First-principles data

SevenNet-0 (machine-learned potential) run on magnesium cadmium zinc oxide (MgCdZnO3) (P21), neutral O vacancy (next to 1 Cd, 1 Mg and 2 Zn), vs. pure elements, 24 atoms/cell finished: energy of formation = 4.22 eV
PET-OMat-S (machine-learned potential) run on β-Si3N4 (P63/m), neutral Li interstitial, 42-atom cell, N-rich finished: energy of formation = -0.31 eV
DFT (PBEsol) run on magnesium cadmium telluride (MgCdTe2) (R3m), neutral Te vacancy (next to 3 Cd and 1 Mg), vs. pure elements, 28 atoms/cell finished: energy of formation = 2.78 eV
DFT (PBE) run on barium zirconium hafnium oxide (Ba2ZrHfO6) (P4/mmm), neutral Ba vacancy, vs. pure elements, 30 atoms/cell (remark: doubtful: it includes the strain energy of another functional's geometry) finished: energy of formation = 8.63 eV
LAK run on rutile vanadium dioxide, neutral vanadium vacancy, oxygen-rich, 24 atoms/cell (remark: doubtful: it includes the strain energy of another functional's geometry) finished: energy of formation = -1.84 eV
DFT (r2SCAN) run on platinum palladium silicide (PtPdSi2) (P21/m), neutral native Pd interstitial, -3% biaxial strain in the (010) plane of the ordered structure, 32-atom supercell, referenced to the pure elements (remark: doubtful: it includes the strain energy of another functional's geometry) finished: energy of formation = 2.19 eV
DFT (r2SCAN) run on tungsten tantalum nitride (WTaN2) (P-6m2), neutral native N interstitial, vs. pure elements, 36 atoms/cell finished: energy of formation = 3.41 eV
DFT (PBEsol) run on niobium vanadium oxide (NbV3O8) (Cmmm), neutral O vacancy (site 2 of 3), vs. pure elements, 24 atoms/cell finished: energy of formation = 4.50 eV
MACE-MPA-0 (machine-learned potential) run on LiNaAg2O2 (C2/c), neutral Li vacancy, 24-atom cell, from the pure elements finished: energy of formation = 3.03 eV
MACE-MPA-0 (machine-learned potential) run on Y-Pt-In compound YPtIn (P31m), neutral Pt vacancy (next to 3 In and 6 Y), vs. pure elements, 27 atoms/cell finished: energy of formation = 2.64 eV
DFT (PBE) run on In4PAs3 (R3m), neutral In vacancy (site 4 of 4), vs. pure elements, 32 atoms/cell finished: energy of formation = 3.34 eV
DFT (r2SCAN) run on gallium aluminum antimonide (Ga2AlSb3) (Pm), neutral Sb vacancy (site 4 of 6), vs. pure elements, 24 atoms/cell finished: energy of formation = 3.19 eV
DFT (PBEsol) run on TiTaSi4 (Amm2), neutral Ta-on-Ti antisite, 30-atom cell, from the pure elements finished: energy of formation = 1.02 eV
DFT (PBE) run on Cd2MoWO8 (P2), neutral O vacancy (site 1 of 4), 24-atom cell, from the pure elements finished: energy of formation = 3.56 eV
DFT (PBEsol) run on InGaN2 (P3m1), neutral In-on-Ga antisite, 36-atom cell, from the pure elements finished: energy of formation = 0.93 eV
SevenNet-0 (machine-learned potential) run on SnSi7 (P3m1), neutral Si vacancy (site 3 of 7), 32-atom cell, Si-rich finished: energy of formation = 2.39 eV